Computed values

## Ac1 H1 Mg1 Sn1 [P3m1]
r²SCAN+rVV10 results
ΔH_f: -0.71 eV atom⁻¹

## K4 Se4 Zr1 [P4̄3m]
r2SCAN results
calculated density: 3.04 g/cm3
decomposition energy (negative if stable): 80 meV atom⁻¹
crystal binding energy relative to isolated atoms: 3.59 eV atom⁻¹

## Pb2CdSn2Te5 [R-3m]
r²SCAN+rVV10 results
ΔH_f: -0.38 eV atom⁻¹

## calcium arsenide (Ca₃As₂) [Pbcn]
r2SCAN results
pressure coefficient of the mean refractive index: 3.44 10⁻³ per GPa
maximum stress-optic coefficient: 12.19 per TPa
maximum acousto-optic figure of merit M_2 for longitudinal waves: 3.69 10⁻¹⁵ s³/kg
max. Brillouin FOM (n⁷p²/ρv): 83.3 10⁻⁹ m² s/kg

## silver hexacyanoiridate (Ag₃Ir(CN)₆) [P3̄1m]
r2SCAN results
calculated density: 3.70 g/cm3
decomposition energy (negative if stable): 294 meV atom⁻¹
crystal binding energy relative to isolated atoms: 5.35 eV atom⁻¹

## KUO2(BO3) [P1], no spin
r²SCAN+rVV10 results
volume per atom: 15.2 Å³/atom

## I1 Mo1 Te4 [P1̄]
HSE06 with spin-orbit coupling results
calculated energy gap: 0.88 eV

## KLi3Se2 [P-3m1]
r²SCAN, of the electrons alone results
birefringence Δn: 0.043
RI: 2.004

## B14 H2 Os9 Ru3 [P3m1]
time-dependent r²SCAN results
main EELS peak energy (TDDFT): 28.9 eV

## ordered CuGaSe₁.₅S₀.₅ [C2]
r²SCAN+rVV10 results
net magnetization: 0.00 μB per atom

## N4 Si2 Sn1 [Fd3̄m]
r2SCAN results
calculated density: 5.60 g/cm3
crystal binding energy relative to isolated atoms: 5.17 eV atom⁻¹

## P3 Y1 Zn3 [P6₃/mmc]
r2SCAN results
net magnetization: 0.00 μB per atom